DFT results

| Formula | Space group | Functional | Worst-axis ρ0λ [×10⁻¹⁶ Ω m²] |
|---|---|---|---|
| Bi2O2(BO3) | Cmc21 | r2SCAN | 94.3 |